First-principles data

Crystal	Symmetry	Case	Method	Result	lab value
TiTaCo₂Si₂	#31	+1% [001] uniaxial strain	GGA-PBEsol	cell length a 3.625 angstrom; lattice parameter b 6.100 angstrom; lattice parameter c 6.966 angstrom; calculated density 8.686 g cm⁻³; average nearest-neighbor distance 2.372 angstrom; distance from titanium to the closest atom in its first coordination shell 2.581 angstrom	-
TlCr₅O₈	#53	-	PBE+U	cell length a 6.342 angstrom; lattice parameter b 6.551 angstrom; lattice parameter c 8.093 angstrom	-
magnesium sulfide (MgS)	#156	biaxially strained by -1% in the (0001) plane	GGA-PBE	cell length a 3.994 angstrom; lattice parameter c 26.45 angstrom; calculated density 2.049 g cm⁻³; average nearest-neighbor distance 2.454 angstrom; distance from sulfur to the closest atom in its first coordination shell 2.452 angstrom; distance from S to its farthest first-shell neighbor 2.467 angstrom	unstrained MgS (cubic, Fm-3m): density 2.68 g/cm³ (298 K)
AgCuF₄	#14	-	PBE+D3(BJ)	cell length a 5.078 angstrom; lattice parameter b 5.454 angstrom; lattice parameter c 5.730 angstrom; calculated density 5.202 g cm⁻³; average nearest-neighbor distance 1.915 angstrom; angle between the a and c axes of the conventional cell 95.41 deg	-